Simulation summary

## baddeleyite-type hafnium dioxide, nearest-neighbor Sn_Hf–H_i pair, total magnetic moment 1 μB for q = 0 and 0 μB for q = -1, metastable configuration at q = -1
DFT-HSE06 results
remark: one charge is never the lowest (negative U); the host also self-traps holes; such energies were too low in their lab check
vertical photoluminescence energy for hole capture at charge -1: 2.84 eV
vertical valence-band-to-defect transition energy, initial charge 0: 5.18 eV

## cubic gallium(III) arsenide, nearest-neighbor N_As–V_As pair, total magnetic moment 1 μB for q = 0 and 0 μB for q = -1, metastable configuration at q = 0
DD-r²SCAN results
remark: one charge is never the lowest (negative U); such values missed their lab check
vertical emission energy for radiative capture of an electron by the defect in charge state 0: 0.06 eV
vertical valence-band-to-defect transition energy, initial charge 0: 1.29 eV

## amorphous 5:1:3 indium-gallium-zinc oxide, O atom (bonded to 2 Ga and 2 Zn; 3.86 Å from the defect) at interstitial H (charge +1; as a hydroxyl; nearest metals Zn at 2.3 Å, Zn at 2.4 Å, Zn at 2.6 Å, In at 2.8 Å and Zn at 3.0 Å)
DFT-r2SCAN results
remark: not checked against measurements; a learned potential made the glass; without the cell's charged background, about 0.2 eV higher per unit of positive charge; with the core hole its sign may differ
O 1s binding energy shift without final-state effects, relative to the O average in the defect-free film: 0.39 eV
O 1s binding energy shift without final-state effects, relative to the same atom in the absence of the defect: -0.01 eV

## reaction AlH(CH3)2* → Al(CH3)2* + H* on Al-terminated γ-TiAl(110) precovered with 4.4 N(CH3)2 per nm², in-plane cell area 1.37 nm²
rev-vdW-DF2 results
remark: the layer rearranges into a higher form than its reference, and a lower one may exist
transition-state Al–H bond length for the bond being broken: 2.16 Å
rigid-slab imaginary frequency at the first-order saddle point, given as a positive number: 437 cm⁻¹
net Bader charge of the adsorbate at the transition state: -0.92 e
zero-point energy contribution to the forward activation barrier: -0.04 eV

## NbC (niobium(IV) carbide) [Fm-3m, no. 225], vacancy-mediated migration of Re, substitutional on the Nb site, paired with V_Nb
PBEsol on r²SCAN geometries results
remark: the same calculation in r2SCAN missed its lab check; the ideal crystal is unstable in this method
Q at fixed vacancy concentration: 4.47 eV

## clean TiN(100) surface, one impact of a neutral 50 eV Ar atom, incident at 30° from the normal, on a line that passes 0.06 Å from N at the top and 1.98 Å from Ti 0.2 Å below the top, slab at 0 K, depths below the host's highest atom, negative above it
r²SCAN molecular dynamics results
remark: one trajectory, not a mean
distance from the projectile to the nearest atom at 26.3 fs: 1.30 Å
distance from the projectile to the nearest atom at 27.5 fs: 1.31 Å
distance from the projectile to the nearest atom at 62.8 fs: 2.37 Å
distance from the projectile to the nearest atom at 150.7 fs: 2.53 Å
distance from the projectile to the nearest atom at 193.5 fs: 3.35 Å
distance from the projectile to the nearest atom at 219.7 fs: 4.26 Å

## reaction Rh(hfac)(CO)2(g) + 5/3 O3(g) → Rh(s) + 5/2 CF2O(g) + 2 CO2(g) + 5/2 CO(g) + HF(g), hfac: hexafluoroacetylacetonate
optB88-vdW//rev-vdW-DF2 results
remark: this method missed its lab check, putting depositions too far uphill
electronic reaction energy ΔEr: -10.75 eV
reaction free energy at 200 °C with each gas at 1 bar: -14.87 eV
reaction free energy at 300 °C with each gas at 1 bar: -15.68 eV
reaction free energy at 400 °C with each gas at 1 bar: -16.48 eV

## amorphous In-Zn-O with In:Zn = 5:1, O atom (bonded to 3 In; to 4 In without the defect; 2.99 Å from the defect) at two interstitial H from a split H2 (charge 0; as one H on metal and a hydroxyl; the metals nearest to either H are In at 1.8 Å, Zn at 2.3 Å, In at 2.6 Å, In at 2.8 Å and In at 3.2 Å)
LAK on r²SCAN geometries results
remark: such values missed their lab check; a learned potential made the glass
¹⁷O QCC (C_Q): 1.78 MHz

## amorphous In-Ga-O with In:Ga = 1:2, In atom (with a share of the trapped electrons; neighbours O at 2.11, 2.23, 2.27 and 2.30 Å; nearest metal In at 2.82 Å; 4.13 Å from the defect) at interstitial H (charge -1; as a hydroxyl; nearest metals Ga at 2.5 Å, Ga at 2.6 Å, In at 2.7 Å, In at 3.2 Å and Ga at 3.2 Å)
HSE06 on r²SCAN geometries results
remark: such values missed their lab check, which had only other elements; a learned potential made the glass; metals trap two of the electrons, and in HSE06 such forms are almost never as stable as charge +1
¹¹⁵In nuclear quadrupole coupling constant (C_Q): -361 MHz
quadrupole asymmetry parameter η: 0.52

## CHC(O)CHC(CH)O* → CHC(O)CC(CH)O* + H* on Ir(100)
rev-vdW-DF2 results
remark: this method missed its lab check; the barrier may be far too high, as the top wasn't joined to the reactant; no saddle, as the path falls straight to the products
peak energy of the proposed reaction pathway with respect to the adsorbed reactant: 0.57 eV

## Al7BN8 [Cm, no. 8], point defect Ru_Al, ordered-alloy cell, site 4b, N coordination number 4, mean interatomic distance to these N atoms 1.90 Å
DD-RSH-CAM results
maximum stable charge state: 3 e

## alpha-aluminium oxide, nearest-neighbor C_O–Ga_Al pair, charge state 0, total spin 1, approximate point group C1
DFT-HSE06 results
remark: such values missed their lab check; not corrected for spin contamination; values under 150 MHz may be the supercell's
electron spin dipole-dipole part of the fine-structure parameter D: 21035 MHz
magnitude of the zero-field splitting parameter E (spin-spin contribution only): 148 MHz

## (100)-oriented Si0.5Ge0.5 with a bare surface (tilted dimers, p(2×2) superstructure), surface Si atom (bonded to Si and 2 Ge, and to C of the adsorbate; 0.7 Å below the adsorbate-free surface's top heavy atom) beside intact adsorbed CO, adsorbed at a surface density of 0.82 × 10¹⁴ per cm²
HSE06 ΔSCF on r²SCAN+rVV10 geometries results
remark: one random arrangement of the alloy
Si 2p3/2 BE (vs. E_vac of the adsorbate-free surface, one-point calibration to experiment): 104.90 eV
ΔBE(Si 2p3/2) vs. the substrate peak: 0.67 eV

## gaseous Si(CH2Ph)F3, name: (benzyl)trifluorosilane
G0W0@ωB97X-D3(BJ)//ωB97X-D3(BJ) results
remark: not checked against measurements
ionisation energy of occupied level 21, counted from the highest, degenerate levels grouped: 22.5 eV
ionisation energy of occupied level 22, counted from the highest, degenerate levels grouped: 23.7 eV
ionisation energy of occupied level 23, counted from the highest, degenerate levels grouped: 24.7 eV
ionisation energy of occupied level 24, counted from the highest, degenerate levels grouped: 26.8 eV
ionisation energy of occupied level 25, counted from the highest, degenerate levels grouped: 37.6 eV
ionisation energy of occupied level 26, counted from the highest, degenerate levels grouped: 38.4 eV

## elementary step NH3(ads) + Br(ads) → NH2(ads) + HBr(ads) on D023-ZrAl3(110) (Al termination)
harmonic transition-state theory on r²SCAN+rVV10//rev-vdW-DF2 results
remark: the same calculation in rev-vdW-DF2 missed its lab check on barriers
log10 of the forward reaction rate per site in s⁻¹ at unit coverages and 200 °C: -4.7
log10 of the forward reaction rate per site in s⁻¹ at unit coverages and 300 °C: -1.8
log10 of the forward reaction rate per site in s⁻¹ at unit coverages and 400 °C: 0.3
log₁₀(k_−1/s⁻¹), reverse step, per site with θ = 1 for each reacting adsorbate, T = 300 °C: 7.3

## wurtzite aluminium nitride [P6_3mc, no. 186], point defect Pt_Al, charge +1, spin 1, about C3v symmetry, nucleus: N with 3 Al at 1.88 to 1.91 Å and 1 Pt at 2.05 Å, 2.05 Å from the atom with the most spin, mean of 3 alike
PBEsol on HSE06 geometries results
isotropic part of the nitrogen-14 hyperfine tensor: 6.21 MHz
¹⁴N dipolar HFCC A_dip (A∥ = A_iso + 2A_dip): 4.04 MHz
e²Qq/h (¹⁴N): 2.89 MHz
∫(ρ↑ − ρ↓) dV over the atom's Voronoi cell: 0.274 electrons